With HISS, we obtain for an O vacancy with 2 N in place of 2 O beside it near the interface of amorphous Al2O3 on monolayer MoS2 (in the amorphous Al2O3, 1.5 Å away from interface 1) (remark: one site in one model; includes a wider rearrangement of the stack; a lower structure may be missing; not checked against measurements) a passivation reaction energy (negative if exothermic) exchanging atoms with N2 molecules and O2 molecules (Fermi level at mid-gap of monolayer MoS2) of 9.78 eV.